Computed values

We ran HSE06 on Ga1 Li1 Mg1 O6 Te1 in #146 and found that its formation energy is -1.79 eV per atom. We ran HSE06 on Mg7H10F4 in C2/m and found that its formation energy is -1.16 eV per atom. We ran rev-vdW-DF2 on As2 Pb2 Sr1 in #166 and found that its formation energy is -0.57 eV per atom. When bismuth tantalate (BiTaO<sub>4</sub>) in #88 is calculated with r2SCAN, the formation energy is -2.36 eV per atom.